First-principles data

When Bi_Si-Se_Si in Si (silicon) (charge 0, spin 1/2, about C3v symmetry, nucleus: Si with 4 Si at 2.35 to 2.36 Å, 3.85 Å from the atom with the most spin, mean of 3 alike) is calculated with DFT-HSE06 (remark: probably depends on the cell's size; the isotropic part lacks core polarization), the ²⁹Si isotropic hyperfine coupling constant is -13.5 MHz and the anisotropic ²⁹Si hyperfine constant b (A∥ = a + 2b) is -0.78 MHz.

When vanadium (V, which isn't a vacancy) on Si's site in 4H-SiC (P63mc) (4H polytype, charge -1, spin 1, on the quasi-cubic site of Si, about C3v symmetry, nucleus: Si with 4 C at 1.85 to 1.91 Å, 3.05 Å from the atom with the most spin, mean of 3 alike) is calculated with r²SCAN on HSE06 geometries (remark: the isotropic part lacks core polarization), the ²⁹Si isotropic hyperfine coupling constant is -20.1 MHz and the anisotropic ²⁹Si hyperfine constant b (A∥ = a + 2b) is -0.84 MHz.

We ran r²SCAN on HSE06 geometries on B_Si-Ti_Hf in hafnon (hafnium silicate) (charge 0, spin 1/2, about Cs symmetry, nucleus: Si with 4 O at 1.62 to 1.64 Å, 3.14 Å from the atom with the most spin) (remark: a lower, rearranged state exists; the isotropic part lacks core polarization) and found that its ²⁹Si isotropic hyperfine coupling constant is 2.22 MHz and its anisotropic ²⁹Si hyperfine constant b (A∥ = a + 2b) is -0.38 MHz.

We ran DD-PBE0 on HSE06 geometries on the point defect Cd_Si in α-quartz silica (charge +1, spin 3/2, about C1 symmetry, nucleus: Si with 4 O at 1.60 to 1.67 Å, 1.67 Å from the atom with the most spin) (remark: a lower, rearranged state exists; the isotropic part lacks core polarization) and found that its ²⁹Si isotropic hyperfine coupling constant is 12.5 MHz and its anisotropic ²⁹Si hyperfine constant b (A∥ = a + 2b) is 0.41 MHz.

We ran DD-PBE0 on HSE06 geometries on the point defect Mn_i in zincblende Si0.5Ge0.5 (an ordered alloy, charge +1, spin 2, about C3v symmetry, nucleus: Si with 4 Ge at 2.39 to 2.46 Å and 1 Mn at 2.52 Å, 2.52 Å from the atom with the most spin, mean of 3 alike) (remark: the isotropic part lacks core polarization) and found that its ²⁹Si isotropic hyperfine coupling constant is 5.14 MHz and its anisotropic ²⁹Si hyperfine constant b (A∥ = a + 2b) is 1.06 MHz.

When the point defect Os_Si in beta-silicon nitride (P63/m, #176) (charge -1, spin 1/2, about Cs symmetry, nucleus: Si with 4 N at 1.67 to 1.78 Å, 2.71 Å from the atom with the most spin) is calculated with DD-PBE0 on HSE06 geometries (remark: the isotropic part lacks core polarization), the ²⁹Si isotropic hyperfine coupling constant is -3.09 MHz and the anisotropic ²⁹Si hyperfine constant b (A∥ = a + 2b) is -1.45 MHz.

We ran r²SCAN on HSE06 geometries on Cr on Si's site in Si2N2O (Cmc21) (charge -1, spin 3/2, about C1 symmetry, nucleus: Si with 1 O at 1.63 Å and 3 N at 1.67 to 1.74 Å, 3.06 Å from the atom with the most spin) (remark: the isotropic part lacks core polarization) and found that its ²⁹Si isotropic hyperfine coupling constant is -8.73 MHz and its anisotropic ²⁹Si hyperfine constant b (A∥ = a + 2b) is -0.79 MHz.

When S_N-Si_Al in AlN (aluminum nitride) (charge +1, spin 1/2, about Cs symmetry, nucleus: Si with 3 N at 1.77 to 1.78 Å and 1 S at 2.30 Å, part of the defect and with the most spin) is calculated with r²SCAN on HSE06 geometries (remark: the isotropic part lacks core polarization), the ²⁹Si isotropic hyperfine coupling constant is -309 MHz and the anisotropic ²⁹Si hyperfine constant b (A∥ = a + 2b) is -44.3 MHz.

We ran PBEsol on HSE06 geometries on Al_Si-P_Si in ZrSiO4 (zirconium silicate) (I41/amd, #141) (charge +1, spin 1/2, about Cs symmetry, nucleus: Si with 4 O at 1.62 to 1.63 Å, 3.54 Å from the atom with the most spin, mean of 2 alike) (remark: the isotropic part lacks core polarization) and found that its ²⁹Si isotropic hyperfine coupling constant is 2.04 MHz and its anisotropic ²⁹Si hyperfine constant b (A∥ = a + 2b) is -0.17 MHz.

We ran PBEsol on HSE06 geometries on Si_Hf-W_Hf in ordered Hf0.5Zr0.5O2 (Pc, #7) (polar orthorhombic phase, Hf and Zr in alternate (001) planes, charge -1, spin 3/2, about C1 symmetry, nucleus: Si with 4 O at 1.65 to 1.68 Å, part of the defect, 3.91 Å from the atom with the most spin) (remark: the isotropic part lacks core polarization) and found that its ²⁹Si isotropic hyperfine coupling constant is -0.89 MHz and its anisotropic ²⁹Si hyperfine constant b (A∥ = a + 2b) is -0.21 MHz.

We ran PBEsol on HSE06 geometries on Ca_Al-Si_Al in α-alumina (charge +2, spin 1, about C1 symmetry, nucleus: Si with 6 O at 1.80 to 1.84 Å, part of the defect, 5.28 Å from the atom with the most spin) (remark: the isotropic part lacks core polarization) and found that its ²⁹Si isotropic hyperfine coupling constant is 0.70 MHz and its anisotropic ²⁹Si hyperfine constant b (A∥ = a + 2b) is -0.08 MHz.